1. reaction Ti(CH3CH(CH3)O)3(NH3)* → Ti(CH3CH(CH3)O)3(NH2)* + H* on N/Ti-terminated TiN(100): r2SCAN+rVV10//rev-vdW-DF2 (remark: this method puts whole depositions too far uphill) ΔE of reaction with adsorbates at infinite separation -1.02 eV
2. Ca/Ti co-doped zinc-blende AlN (25% Ca and 25% Ti, as fractions of cation sites), unstressed, disorder represented by a single Al24Ca12Ti12N48 quasirandom cell: HSE06 on r2SCAN+rVV10 geometries (remark: this method missed its lab check) theoretical VBM–CBM gap (counting any defect levels) 1.90 eV
3. gaseous RuCl3⁻, quintet, anion of: ruthenium trichloride: ωB97X-D3(BJ) harmonic normal-mode frequency no. 1 of 6 counted from the lowest 65 cm^-1, harmonic normal-mode frequency no. 2 of 6 counted from the lowest 65 cm^-1, harmonic normal-mode frequency no. 3 of 6 counted from the lowest 84 cm^-1, harmonic normal-mode frequency no. 4 of 6 counted from the lowest 294 cm^-1, harmonic normal-mode frequency no. 5 of 6 counted from the lowest 318 cm^-1, harmonic normal-mode frequency no. 6 of 6 counted from the lowest 319 cm^-1
4. one yttrium atom on a free-standing graphene sheet with a 21.8° tilt boundary of 5- and 7-membered carbon rings, adsorption configuration, supercell of 96 atoms excluding the adatom: r2SCAN+rVV10 work function of the atom-bearing side 3.81 eV
5. clean α-Al2O3(0001), surface Al atom (bonded to 3 O, and to F of the adsorbate; 0.4 Å above the adsorbate-free surface's top heavy atom) beside intact adsorbed BF3, 0.73 nm⁻² coverage: r2SCAN+rVV10 (remark: partly dissociated, with a bond stretched by over 18%) minimum Al–O bond length 1.69 angstrom, longest Al–O bond length 1.83 angstrom, Al(surface)-F(adsorbate) bond distance 1.76 angstrom
6. HfCp2Cl2 adsorbed on Si(100)-(2×1), with one Cl on each dimer atom, coverage 0.85 per nm², intact: r2SCAN+rVV10 d_min(Hf_ads···Cl_surf), nonbonded 4.20 angstrom, largest change in Hf-C bond length on adsorption 0.023 angstrom, largest change in Hf-Cl bond length on adsorption 0.012 angstrom, largest change in d(C–C) from the free to the adsorbed molecule -0.011 angstrom
7. Ni1 Si1 [Pnma], Ga-for-Ni substitution: RPBE (remark: not checked against measurements) E_f − E_f,min for Ga sites, Ni-rich limit bounded by zero native defect formation energy 3.47 eV, E_f − E_f,min for Ga sites, Si-rich limit bounded by zero native defect formation energy 0.00 eV, E_f − E_f,min for Ga sites at mid-range chemical potentials 1.60 eV
8. As1 Ga1, Mn-for-Ga substitution, growth conditions chosen to minimise the dopant's formation energy, chemical potentials of -0.51 eV (Mn) and -0.39 eV (Ga) referenced to the elements: r2SCAN with HSE06 band edges (remark: not checked against measurements) ΔEf(q = 0) with the Fermi energy at the VBM 1.04 eV, ΔEf(q = -1) with the Fermi energy at the VBM 1.28 eV, formation energy (EF = Eg/2) 0.61 eV